We ran r2SCAN on Ga migration by the interstitial mechanism in Ti2AlC in P63/mmc and found that its Bader charge of Ga in the lowest-energy configuration is -2.17 e, its m_Ga, lowest-energy state is 0 Bohr magnetons, its defect-induced volume change upon relaxation, lowest-energy state is 10.5 Å³, its closest Ga-Al contact in the lowest-energy structure is 2.36 Å and its closest Ga-Ti contact in the lowest-energy structure is 2.84 Å.
When In3 adsorbed on single-layer 1T-HfS2 (lowest-energy structure found, unreacted with the surface) is calculated with PBEsol (remark: the same calculation in r2SCAN+rVV10 missed its lab check), the island binding energy per atom with respect to well-separated adatoms (> 0 if bound) is -0.12 eV, the binding energy of one atom to the rest of the adsorbed cluster, relative to an isolated adatom (positive if bound) is -0.19 eV and the mean adsorption energy per atom relative to free atoms (positive = exothermic) is 2.38 eV.
When Ge(111), with one Cl on each top Ge atom, after adsorbing 14.4 O per nm² (1.25 nm² cell) is calculated with r2SCAN+rVV10 (remark: a rebuilt layer, which a real surface needn't reach), the average Bader atomic charge before the modification, for lifted surface Ge bonded to 2 of the added O is 0.52 e and the average Bader atomic charge after the modification, for lifted surface Ge bonded to 2 of the added O is 2.22 e.
When the reaction Rh(EtCp)(cod)* → Rh(cod)* + (EtCp)* on Rh(111) precovered with 1.3 (EtCp) per nm² (1.57 nm² cell, cod: 1,5-cyclooctadiene) is calculated with RPBE//rev-vdW-DF2 (remark: the path may rise further; any barrier to entering the layer is left out; only an estimate, as no saddle converged), the transition-state energy relative to the gas-phase reactant is 1.97 eV.